First-principles data

Within B3LYP-D4/C-PCM, the aqueous cleavage of the Si-O bond of Si(OH)3-OSi(OH)F2 (a cluster model of SiO2) by water (3 further explicit waters, in pure water, associative path) (remark: this method missed its lab check) is found to have a ΔG at 25 °C from the lower to the upper of the two points defining the ωB97M-V barrier of 63.7 kJ/mol.